Simulation summary

triclinic C₁₈H₁₃NO₄ in P1̄; r2SCAN+rVV10 shifted to the HSE06 gap; long-wavelength refractive index 1.81; optical permittivity ε_opt 3.29; index of refraction n for 589 nm light 1.87; optical anisotropy Δn in the long-wavelength limit 0.309; birefringence at a wavelength of 589 nm 0.346; Abbe number 20